DFT results

With LDA (VWN), we obtain for RhIrTi4 (space group P4/mmm, no. 123) a N(E) within ~0.2 eV of E_F of 0.444 states/eV per atom.

Calculations on zinc-blende SnGe (biaxially strained by +4.5% in the (001) plane) with r2SCAN meta-GGA yield a N(E) within ~0.2 eV of E_F of 0.048 states/eV per atom, a strain energy per atom of 30.90 meV per atom and an average in-plane stress (tensile positive) of 3.536 GPa.

Calculations on D022 VNi3 (space group I4/mmm) with SG4 yield a N(E) within ~0.2 eV of E_F of 0.660 states/eV per atom and a ⟨v_F⟩ of 2.729 10⁵ m/s.

With DFT (PBEsol), we obtain for Pd2Ta (space group Immm, no. 71) (under uniaxial strain of -0.75% in the [001] direction) a N(E) within ~0.2 eV of E_F of 0.585 states/eV per atom, a ⟨v_F⟩ of 5.316 10⁵ m/s, a strain energy per atom of 0.702 meV per atom and a uniaxial stress σ (positive in tension) of -2.038 GPa.